Simulation summary

Mn2Li3Na11O9 in P3; r2SCAN; theoretical lowest unoccupied minus highest occupied band energy on the Brillouin-zone sampling grid (can exceed the band gap, 0 if smaller than 0.1 eV) 0.78 eV
ordered Ge0.375Si0.625 in Cm, pressure: 8 GPa; LDA (remark: doubtful: the gap is so narrow that the bands may be crossed or inverted); theoretical VBM–CBM gap 0.07 eV
CuBiNF in P3m1, on the lattice of CuInNF; HSEsol; theoretical lowest direct band-gap energy E_dir 1.431 eV
CoCuTe4 in P21/c, +3% biaxial strain in the (001) plane; PET-OMAD-S (machine-learned potential); average volume per atom 22.5 Å^3/atom